1. B20 RuGe (space group P2_13, cubic), -1% [110] uniaxial strain: DFT (PBEsol) strain energy 1.097 meV/atom, uniaxial normal stress (compression negative) -2.512 GPa